Within WC, the (11$\bar{2}$0) face of alpha-NaCoO$_2$ (5.8 Å film) is found to have an E$_{vac}$ − E$_F$ of 3.12 eV.

HgZn$_7$SeS$_7$ [#6] was studied in SevenNet-l3i5 (machine-learned potential), where its isotropic shear modulus μ (Hill approximation) equals 25.17 GPa, its E$_{Hill}$ equals 66.70 GPa, its maximum phonon frequency at Γ (simulation cell) equals 311.1 cm^-1 and its mixing energy relative to HgZn$_7$S$_8$ and HgZn$_7$Se$_8$ in the Pm structure equals 3.949 meV per atom.

The (11$\bar{2}$0) face of Ga$_3$As$_2$Sb [#156] (4.1 Å film) was studied in DFT (PBEsol), where its EA equals 3.82 eV.

Within r2SCAN+D3(BJ), CdHgPCl [R3m] (remark: doubtful: it includes the strain energy of another functional's geometry) is found to have a ΔE$_f$ of -0.35 eV/atom.

TaMo3S4Se4 [P3m1] was studied in rev-vdW-DF2, where its mean density of states in a window of roughly ±0.4 eV centred on E$_F$ equals 0.213 states/eV per atom.

The (100) face of cotunnite-type CaH$_2$ [#62] (5.9 Å film) was studied in PBE+D3 (remark: doubtful: it includes the strain energy of another functional's geometry), where its surface energy per unit area equals 0.77 J/m2.

Within RPBE, TlBiTe$_2$ [#166] (remark: doubtful: it includes the strain energy of another functional's geometry) is found to have a ΔE$_f$ of -0.34 eV/atom.

A neutral Mo-site vacancy (VMo) in MoCr$_2$Si$_6$ [#21] (36-atom cell, from the pure elements) was studied in TPSS (remark: doubtful: it includes the strain energy of another functional's geometry), where its formation energy equals 3.34 eV.